Formula & System & Theory & Remark & Result \\
\hline
m-HfO₂ & pair made of Ti incorporated on the Hf sublattice and the N interstitial, N↑ − N↓ equivalent to 0 μB at q = +3 and 1 μB at q = +2, higher-lying local minimum at q = +2 & DD-r²SCAN & it has rearranged away from the named sites & generalized coordinate change ΔQ, charge states +3/+2 1.95 amu^½ Å; peak atomic displacement for the +3/+2 charge-state pair 0.14 angstrom \\
hydroxylated anatase TiO2(001), with 4.7 terminal OH per nm² & reaction O-Ti(NMe2)3* → O-Ti(NMe2)(NMeCH2)* + HNMe2 (hydrogen transfer between ligands; following O-H* + Ti(NMe2)4 → O-Ti(NMe2)3* + HNMe2; the grafted Ti is bonded to one O of the surface), 1.28 nm² cell & rev-vdW-DF2//r²SCAN+rVV10 & not checked against measurements; the starting surface has a lower form & activation energy barrier (E_a) 1.57 eV; reverse barrier from the adsorbed products 0.57 eV \\
polar orthorhombic (Pca21) ZrO₂ with Tb on 12.5% of the cation sites and compensating vacancies on 3.12% of the O sites & stress-free, one Zr₂₈Tb₄O₆₂ SQS, monodomain, 1 = long axis, 3 = polarization direction with fluorite as the nonpolar reference & PBEsol & not checked against measurements; a more distorted form of the stress-free polar phase is lower & elastic tensor component C11 326 GPa; elastic tensor component C22 349 GPa; elastic tensor component C33 361 GPa; elastic tensor component C23 131 GPa; elastic tensor component C13 119 GPa; elastic tensor component C12 140 GPa \\
bare W(110) surface & Cl atom (bonded to 3 W of the surface; one of 4 alike) of reacted SnCl4 (split into Sn (on W) and 4 × Cl (on W)), surface coverage 0.88 nm⁻² & RPBE ΔSCF on r²SCAN+rVV10 geometries & its lab check passed, but had no case like this; other products may be lower & Cl 2p3/2 BE (vs. E_F, one-point calibration to experiment) 199.61 eV \\